Computed values

Task: estimate the r²SCAN+rVV10 result for octafluorocyclobutane adsorbed on bare Rh(111) (undissociated, 1.01 molecules/nm²).
Answer: shortest nonbonded F···Rh distance between adsorbate F and surface Rh 3.00 angstrom and largest C-F bond length change upon adsorption 0.011 angstrom